DFT results

LDA gives a neutral P_Al center (next to 3 As and 1 P) in Al2AsP (R3m) (28-atom cell, from the pure elements) (remark: doubtful: it includes the strain energy of another functional's geometry) a defect formation energy of 2.74 eV.